HSE06 on r2SCAN+rVV10 geometries predicts that polar orthorhombic ZrO2 (space group 29) with cation-site Ca at 3.12% and compensating O vacancies on 1.56% of the O sublattice ((001) growth plane, -3% biaxial strain, disorder represented by a single quasi-random Zr31CaO63 supercell) (remark: not checked against measurements) has a computed band gap (counting any defect levels) of 5.1 eV.
DFT-r2SCAN gives an O atom (bonded to 2 Ga and 1 Zn; 3.00 Å from the defect) at interstitial H (charge +1; as a hydroxyl; nearest metals Ga at 2.2 Å, Ga at 2.3 Å, Ga at 2.6 Å, Ga at 2.8 Å and Ga at 3.4 Å) in amorphous Ga-Zn-O with Ga:Zn = 2:1 (remark: such values missed their lab check; a learned potential made the glass) a quadrupole coupling C_Q of ¹⁷O of 5.42 MHz and a field-gradient asymmetry η of 0.69.